DFT results

According to DFT (PBE), the (001) IrPd₂NiGe₂ surface (P4̄m2) (6.4 Å thick film) has a mean density of states in a window of roughly ±0.2 eV centred on EF of 0.707 states/eV per atom.
According to DFT (r2SCAN), the (100) HfSiSe surface (P4/nmm) (5.4 Å thick film) has a surface energy γ of 1.80 J m⁻².
According to DFT (PBE), ordered CdS₀.₂Te₀.₈ (R3m) has a volume of 34.0 Å3/atom.
According to LAK, MgMn₆Ga₃As₃ (P6̄m2) has a mean density of states in a window of roughly ±0.4 eV centred on EF of 0.479 states/eV per atom, a DOS spin polarization near EF of -0.82 % and a largest local spin magnetic moment μ_spin of 2.748 Bohr magnetons.
According to DFT (LDA), a sheet of CrSiTe3 (R-3) (2 layers) has an ionization energy of 5.37 eV.
According to r2SCAN+D3(BJ), a neutral P vacancy in In3AlP3As (R3m) (32-atom cell) has a theoretical energy of the lowest unoccupied state relative to the highest occupied state of 0.000 eV.
According to DFT (PBE), Zr substituting for Hf in HfN (P63/mmc) (under -3% of biaxial strain in the (0001) plane, 5.56% Zr) has a mean density of states in a window of roughly ±0.4 eV centred on EF of 0.275 states/eV per atom.
At the DFT (PBEsol) level, the (100) surface of CsCuCl2Br (Cmcm) (7.2 Å film) shows a mean density of states in a window of roughly ±0.2 eV centred on EF of 0.576 states/eV per atom, a DOS spin polarization near EF of -83.69 % and a largest local spin magnetic moment μ_spin of 0.507 Bohr magnetons.
According to rev-vdW-DF2, Al₃Nb₃N₈ (Pm) has an enthalpy of formation of -1.09 eV/atom.
At the DFT (PBEsol) level, Hf₂ZrSn₃N₈ (C2/m) shows a mean bond length at the Hf site for 6-fold coordination of 2.176 Å and a mean bond length at the Zr site for 6-fold coordination of 2.194 Å.
At the PET-OMat-S (machine-learned potential) level, Nb3Ir (Pm-3n) shows an isotropic shear modulus μ (Hill approximation) of 108.0 GPa, an aggregate Young's modulus Y (VRH) of 277.6 GPa, a stiffness matrix element C11 of 422.6 GPa, a stiffness matrix element C12 of 111.8 GPa, a stiffness matrix element C44 of 84.34 GPa and a Poisson's ratio (Voigt–Reuss–Hill average) of 0.285.
According to PET-MAD-S 1.6 (machine-learned potential), ordered W₀.₅Mo₀.₅Si₂ (Cmmm) has a bulk modulus B of 197 GPa.
At the DFT (PBEsol) level, the (112̄0) TaWN₂ surface (P3m1) (6.1 Å thick film) shows a work function Φ of 3.91 eV.
According to HSE06@PBE, the (110) CsTlClI surface (P4mm) (10.2 Å thick film) has an ionization energy of 5.29 eV.
According to r2SCAN+D3(BJ), ordered Sn₀.₅Ge₀.₅ (P3̄m1) has a mean density of states in a window of roughly ±0.4 eV centred on EF of 0.045 states/eV per atom.
According to DFT (r2SCAN), the point defect As_S in a sheet of ordered WSe₁.₅S₀.₅ (doped with 25% arsenic) (remark: doubtful: the moment doesn't fit the electron count, so bands are partly filled on this k-mesh) has a net spin magnetisation per cell of 0.555 Bohr magnetons and a largest local spin magnetic moment μ_spin of 0.100 Bohr magnetons.